First-principles data

Task: estimate the r2SCAN result for an O atom (bonded to 1 In, 1 Ga and 1 Zn; to 1 In, 1 Ga and 2 Zn without the defect; 2.86 Å from the defect) at an O vacancy (charge 0; the missing O was bonded to 1 In and 2 Zn; nearest metals Zn at 1.4 Å, In at 1.7 Å, Zn at 1.8 Å, In at 3.2 Å and Zn at 3.5 Å) in InGaZnO4 quenched into the amorphous state at 270 K ps⁻¹ (remark: not checked against measurements; a learned potential made the glass; the structure isn't a minimum in HSE06; with the core hole its sign may differ).
Answer: O 1s binding energy shift in the initial-state approximation, relative to the O mean in the pristine film 0.10 eV and initial-state contribution to the O 1s binding energy shift, referenced to the same atom with no defect present -0.13 eV

Task: estimate the PBEsol ΔSCF on r2SCAN+rVV10 geometries result for an Al atom (in C2H6Al; bonded to 2 C, and to O and F of the surface) of reacted AlMe3 (split into C2H6Al (on F and O) and CH3 (on Si)) on SiO2 (amorphous, 4.1 surface F per nm²) (coverage 0.69 per nm²) (remark: not checked against measurements; one small patch, and a learned potential made the glass; the surface is metastable, as it has a lower form; other products may be lower).
Answer: Al 2p3/2 BE shift from Al bound to 3 C in gas-phase TMA 0.42 eV